At the r2SCAN meta-GGA level, Y₄SnSbS₂ (space group P2/m) shows a bulk elastic modulus of 71 GPa. According to DFT (PBEsol), Al2Si2O7 (space group C2/m) has a bulk elastic modulus of 200 GPa. According to DFT (PBEsol), spinel cadmium aluminate has a bulk elastic modulus of 187 GPa. According to r2SCAN meta-GGA, Na2ScSbSe4 (space group P2/m) has a bulk elastic modulus of 44 GPa. According to PET-OMat-S (machine-learned potential), Rh₅Co₇ (space group P3m1) has a bulk elastic modulus of 165 GPa. According to PET-MAD-S 1.6 (machine-learned potential), Ag2GaBS4 (space group I-4) has a bulk elastic modulus of 73 GPa. At the MACE-MPA-0 (machine-learned potential) level, potassium manganese chloride (space group P2₁/m) (remark: not the ground state) shows a bulk elastic modulus of 13 GPa. According to MACE-MPA-0 (machine-learned potential), Rb₅AuO₂Te (space group P4/mmm) has a bulk elastic modulus of 21 GPa. At the optB88-vdW level, Nb₂CuAl₃ (space group P6₃/mmc) shows a bulk elastic modulus of 147 GPa. At the MACE-MPA-0 (machine-learned potential) level, RhNiSi₃Ge (space group Pm) shows a bulk elastic modulus of 146 GPa. At the DFT (PBEsol) level, PtAgCu₂ (space group I4/mmm) shows a bulk elastic modulus of 181 GPa. At the SevenNet-l3i5 (machine-learned potential) level, Y₃AsS₂ (space group Immm) shows a bulk elastic modulus of 90 GPa. At the MACE-MPA-0 (machine-learned potential) level, MgRuO₄ (space group P2/c) shows a bulk elastic modulus of 114 GPa. At the PET-OMat-S (machine-learned potential) level, LaRh4Sn6 (space group I-42m) shows a bulk elastic modulus of 105 GPa. At the MACE-MPA-0 (machine-learned potential) level, Mg₄NiCu (space group P4/mcc) shows a bulk elastic modulus of 54 GPa. According to HSE12s, Ba₃YHf₂O₉ (space group P3̄m1) has a bulk elastic modulus of 149 GPa. At the HISS level, Pt₂ZnGa₂ (space group P3̄m1) shows a bulk elastic modulus of 158 GPa. According to r2SCAN meta-GGA, La₂Ir₂AlGa₂ (space group Cm) has a bulk elastic modulus of 106 GPa. According to r2SCAN meta-GGA, Pt₄Ag₂SeS₅ (space group Cm) has a bulk elastic modulus of 68 GPa. According to PET-MAD-S 1.6 (machine-learned potential), RhPt₃Cu₁₂ (space group P4/mmm) has a bulk elastic modulus of 166 GPa. According to DFT (PBEsol), ZrAgAl (space group P6₃/mmc) has a bulk elastic modulus of 117 GPa. At the r2SCAN meta-GGA level, Hg₂Zn₃CdS₂Se₄ (space group P1) shows a bulk elastic modulus of 60 GPa. According to r2SCAN meta-GGA, Cs₄K₄Te₃Se (space group I4mm) has a bulk elastic modulus of 14 GPa. At the DFT (PBEsol) level, Ti3CrCN3 (space group R3m) shows a bulk elastic modulus of 286 GPa.